Computed values

When a free-standing 1.75 nm thick (100) film of CoSi (P213) (32 atomic layers, both faces Co/Si-terminated and cut 1.32 Å above the next Co/Si layer, 300 K, current along the more conductive in-plane <100> axis) is calculated with r²SCAN (remark: not checked against measurements; magnetic here, unlike the bulk, perhaps spuriously; functionals differ widely on its moments), the conductance per unit width in the ballistic limit is 4.20 G₀/nm, the conductance per unit cross-section in the ballistic limit is 0.185 ×10¹⁵ S/m², the ballistic conductance per area normalized to the bulk value is 2.82, the fraction of bulk conductivity at the same constant scattering time is 2.49 and the G↑/(G↑ + G↓) in the ballistic limit (↑ = majority spin) is 29 %.

We ran r²SCAN-D4//ωB97X-D3(BJ) on the gas-phase dissociation GeH(vinyl) → GeH + C2H3 (remark: not checked against measurements) and found that its bond dissociation energy at 0 K is 2.98 eV.

When the Σ31 (7-32)[11-2] symmetric tilt grain boundary in CsCl-type IrAl is calculated with LAK + Landauer transport (remark: the same calculation in r2SCAN missed its lab check on pure metals' clean boundaries), the resistance–area product (RA) is 9.63 fΩ m², the average electron reflection coefficient is 73.1 % and the Landauer conductance per unit area is 0.07594 ×10¹⁵ S/m².

When H(O) in α-gallium oxide is calculated with HSE (remark: this method missed its lab check), the highest stable defect charge state is 1 e and the q_min (lowest stable charge state) is 0.00 e.